Computed values

Compound; Space group; Case; Theory; Result
Ti2TaRu2Rh; P-3m1; NSP calculation; GGA-PBE; "shear modulus G 30 GPa; Young's modulus 86 GPa"
rubidium tungstate (Rb2WO4); C2/m; -; DFT-LDA; ρ 5.29 g cm⁻³
LaGaGe; P-6m2; NSP calculation; r2SCAN meta-GGA; V/N 23.3 A^3/atom
cubic potassium hexahydridosilicate; Fm-3m; compare: mixture; GGA-PBEsol; "volume calculated with the PBEsol functional 12.53 A^3/atom; PBEsol formation energy -0.215 eV per atom"